DFT results

At the HISS level, W on Hf's site in monoclinic HfO2 (P21/c) (net spin 0 μB at charge +2 and 1 μB at charge +1) (remark: such values missed their lab check) shows a full width at half maximum of the emission band at 0 K for electron capture at charge +2 of 0.58 eV.